Computed values

Q: What does r2SCAN+rVV10 give for AlLiGeSe4 in I-4?
A: The mass per unit volume is 4.03 g cm⁻³, the energy relative to competing phases is 12 meV/atom and the cohesive energy per atom is 3.72 eV/atom.

Q: What does r2SCAN give for Cu3AgO4 in Pmmm?
A: The mass per unit volume is 6.35 g cm⁻³, the energy relative to competing phases is 30 meV/atom, the cohesive energy per atom is 3.85 eV/atom and the density of states at the Fermi level is 0.35 per eV per atom.

Q: What does r2SCAN give for YLiGe in F-43m?
A: The mass per unit volume is 3.89 g cm⁻³, the energy relative to competing phases is 135 meV/atom and the cohesive energy per atom is 3.88 eV/atom.

Q: What does r2SCAN+rVV10 give for Au11Be6AgO24 in Cm?
A: The mass per unit volume is 8.82 g cm⁻³, the energy relative to competing phases is 81 meV/atom and the cohesive energy per atom is 4.18 eV/atom.

Task: estimate the HSE06 result for Th3SrCN3 in Pm-3m.
Answer: mass per unit volume 9.74 g cm⁻³ and energy relative to competing phases 104 meV/atom

Task: estimate the PBEsol result for AgMo4B4Sb in I-42m.
Answer: mass per unit volume 8.62 g cm⁻³, energy relative to competing phases 75 meV/atom and density of states at the Fermi level 0.39 per eV per atom

Task: estimate the r2SCAN result for Ti10O19 in C2/m.
Answer: mass per unit volume 3.77 g cm⁻³, energy relative to competing phases 9 meV/atom, cohesive energy per atom 6.77 eV/atom and density of states at the Fermi level 0.18 per eV per atom
Experimentally, Ti10O19 (phase not stated) has a cohesive energy of 6.5508 eV per atom (0 K).

Q: What does r2SCAN give for CaBe3O4 in Ama2?
A: The mass per unit volume is 2.83 g cm⁻³, the energy relative to competing phases is 63 meV/atom and the cohesive energy per atom is 6.06 eV/atom.

Q: What does r2SCAN+rVV10 give for Cu26Na3 in P21/m?
A: The mass per unit volume is 7.24 g cm⁻³, the energy relative to competing phases is 34 meV/atom, the cohesive energy per atom is 3.79 eV/atom and the density of states at the Fermi level is 0.29 per eV per atom.

Q: What does r2SCAN give for Au2ReNb3 in P2/m?
A: The mass per unit volume is 13.86 g cm⁻³, the energy relative to competing phases is 57 meV/atom, the cohesive energy per atom is 5.80 eV/atom and the density of states at the Fermi level is 0.50 per eV per atom.

Q: What does r2SCAN0 give for TiIn7Sc7SrF48 in P1?
A: The mass per unit volume is 3.55 g cm⁻³ and the energy relative to competing phases is 25 meV/atom.

Q: What does r2SCAN give for CaCoO5As in C2/c?
A: The mass per unit volume is 4.46 g cm⁻³, the energy relative to competing phases is 31 meV/atom and the cohesive energy per atom is 4.93 eV/atom.

Task: estimate the r2SCAN+rVV10 result for NbVO2F6 in Amm2.
Answer: mass per unit volume 3.90 g cm⁻³ and cohesive energy per atom 5.33 eV/atom

Task: estimate the r2SCAN result for CrHf15Mg16B64 in P6/mmm.
Answer: mass per unit volume 6.75 g cm⁻³, energy relative to competing phases 32 meV/atom, cohesive energy per atom 6.01 eV/atom and density of states at the Fermi level 0.12 per eV per atom

Q: What does r2SCAN give for BaLaGaHfO6 in R3?
A: The mass per unit volume is 7.85 g cm⁻³, the energy relative to competing phases is 66 meV/atom and the cohesive energy per atom is 6.47 eV/atom.

Q: What does r2SCAN give for ScBeZnMgLiSe5 in Pm?
A: The mass per unit volume is 4.28 g cm⁻³ and the cohesive energy per atom is 3.85 eV/atom.